DFT results

crystal & space group & theory & lowest optical phonon frequency at Γ (imaginary shown as negative) [1/cm] \\
\hline
CuGe$_2$O$_5$ & #2 & MACE-MPA-0+D3(BJ) (machine-learned potential) & 111.8 \\